orthorhombic CeBr2I in Cmcm, no. 63, on the lattice of AcBr2I / DFT (PBEsol) / ⟨d_NN⟩ 3.157 Å / average nearest-neighbor distance at the 9-coordinate Ce site 3.228 Å
rhombohedral MgCd4S3Te2 in R3m, no. 160, on the lattice of MgZn4S3Te2 / DFT (r2SCAN) / ⟨d_NN⟩ 2.463 Å / average nearest-neighbor distance at the 4-coordinate Cd site 2.480 Å
tetragonal LaAg2Al2 in I4/mmm, no. 139, +3% uniaxial strain along [110], other dimensions held / DFT (r2SCAN) / ⟨d_NN⟩ 2.789 Å / shortest La–neighbor distance in the first coordination shell 3.457 Å / d_max from La to its first coordination shell 3.546 Å
trigonal HfPt2Se4Te2 in P-3m1, no. 164, on the lattice of TiPt2Se4Te2 / r²SCAN+rVV10 / ⟨d_NN⟩ 2.606 Å / average nearest-neighbor distance at the 6-coordinate Hf site 2.679 Å
monoclinic Ba2ScZrO6 in C2/m, no. 12, on the lattice of Ba2YZrO6 / DFT (PBEsol) / ⟨d_NN⟩ 2.299 Å / average nearest-neighbor distance at the 6-coordinate Sc site 2.144 Å
trigonal AgLiCdO2 in P3m1, no. 156, on the lattice of NaLiCdO2 / DFT (r2SCAN) / ⟨d_NN⟩ 2.141 Å / average nearest-neighbor distance at the 9-coordinate Ag site 2.524 Å
cubic Ti3MgC in Pm-3m, no. 221, on the lattice of Ti3AlC / DFT (r2SCAN) / ⟨d_NN⟩ 2.258 Å / average nearest-neighbor distance at the 12-coordinate Mg site 2.949 Å
SrAuAs in P-6m2, on the lattice of SrAuP / DFT (r2SCAN) / ⟨d_NN⟩ 2.758 Å / average nearest-neighbor distance at the 3-coordinate As site 2.487 Å